We ran r2SCAN on willemite-II Si3N4 and found that its mass per unit volume is 3.48 g/cm³, its decomposition energy (negative if stable) is 100 meV/atom and its atomisation energy per atom is 5.92 eV per atom. In experiments on Si3N4 (phase not stated), the density is 3.2 g/cm³. In experiments on Si3N4 (α, P31c), the cohesive energy is 3993.2 kJ/mol.

We ran r2SCAN on Cu5S2Cl3 (Cm) and found that its shear modulus is 15 GPa and its modulus of elasticity in tension is 42 GPa.

We ran HSE06 on Pt2Ga2O7 (C2/m) (temperature: 300) and found that its κL along the highest-κL direction (BTE, HSE06, 300 K) is 37.48 W/(m·K), its average isotopically pure lattice thermal conductivity at 300 K (BTE, HSE06) is 17.67 W/(m·K), its four-phonon scattering fraction for heat-carrying phonons at 300 K (BTE, HSE06) is 4.3 %, its phonon mean free path at 50% cumulative lattice thermal conductivity at 300 K (BTE, HSE06) is 64.7 nm, its lattice thermal conductivity κa at 300 K (Boltzmann transport, HSE06 hybrid functional) is 7.66 W/(m·K) and its BTE-calculated LTC along the b axis at 300 K using HSE06 is 37.48 W/(m·K).

When PF3 (Pa-3) is calculated with HSE06+D3, the net spin moment is 0.0 μ_B/atom.

When Ta2WRu (Fm-3m) (gap: HSE06, wavelength: 248, period: 100, width: 30, height: 150) is calculated with an index that was given by hand (remark: with an index that was given by hand), the wire grid polarizer contrast ratio at 248 nm is 47.8 dB, the transmittance of the wire-grid polariser at a wavelength of 248 nm is 40 %, the refractive index n of the film at 248 nm is 2.84 and the extinction coefficient κ of the film at a wavelength of 248 nm is 1.76.

We ran G₀W₀@r2SCAN on YBeSi2 (Cmcm) (start: r²SCAN) and found that its hot-electron lifetime at 2 eV (G0W0) is 10.3 fs, its hot-electron inelastic mean free path at 2 eV calculated with G0W0 is 6.9 nm, its G0W0 quasiparticle lifetime of holes 2 eV below the Fermi level is 12.9 fs, its G0W0 hole inelastic mean free path at 2 eV is 8.0 nm and its hot-electron inelastic mean free path at 5 eV calculated with G0W0 is 1.2 nm.

When Li2Ag3ReO6 (C2/m) is calculated with HSE06, the E_form is -1.1 eV per atom.

When a (3 3 1)-oriented surface of W2MoTc (Fm-3m) is calculated with PBEsol, the surface energy σ is 3.4 J m-2.